{"formula": "CsNiO2", "sg": "C2/m", "case": "element: Ni", "xc": "PBEsol+U+V (U and V by linear response)", "DFT+U+V bandgap E_g (PBEsol functional) [eV]": 2.52}
{"formula": "WCl3", "sg": "R-3", "case": "element: W", "xc": "PBEsol+U+V (U and V by linear response)", "DFT+U+V bandgap E_g (PBEsol functional) [eV]": 3.50}
{"formula": "CoMnF4", "sg": "Cmmm", "case": "element: Mn", "xc": "PBEsol+U+V (U and V by linear response)", "DFT+U+V bandgap E_g (PBEsol functional) [eV]": 3.65}
{"formula": "FeHfF6", "sg": "Immm", "xc": "PBEsol+U+V (U and V by linear response)", "DFT+U+V bandgap E_g (PBEsol functional) [eV]": 5.47}
{"formula": "K2CoFeO4", "sg": "I-4", "case": "element: Co", "xc": "PBEsol+U+V (U and V by linear response)", "DFT+U+V bandgap E_g (PBEsol functional) [eV]": 2.58}
{"formula": "Mn2GeO4", "sg": "I-42d", "case": "element: Mn", "xc": "PBEsol+U+V (U and V by linear response)", "DFT+U+V bandgap E_g (PBEsol functional) [eV]": 2.40}
{"formula": "Mn4NCl5", "sg": "C2/m", "case": "element: Mn", "xc": "PBEsol+U+V (U and V by linear response)", "DFT+U+V bandgap E_g (PBEsol functional) [eV]": 2.63}